T-phase (P42/nmc) ZrO$_{2}$ (110) film with 4 layers of metal ions and vacuum on both sides, indices based on a 3.6 × 3.6 × 5.2 Å unit cell, bare surfaces, symmetry preserved; r²SCAN+rVV10 (remark: not checked against measurements; keeps its phase only while its symmetry is held); diagonal component of the surface stress tensor along the 5.08 Å cell edge (tension positive): 3.89 N/m; surface stress τ transverse to the 5.08 Å unit-cell edge (τ > 0 tensile): 4.14 N/m; surface shear stress magnitude along the 5.08 Å cell vector: 0.02 N/m